{"compound": "melilite-type Ca2ZnGe2O7", "method": "DFT-r2SCAN", "bandgap pressure coefficient α_P [meV/GPa]": 4.2, "computed bandgap volume deformation potential α_V [eV]": -0.37, "computed change in the smallest direct energy gap per unit volumetric strain [eV]": -0.37, "bulk modulus [GPa]": 88.8}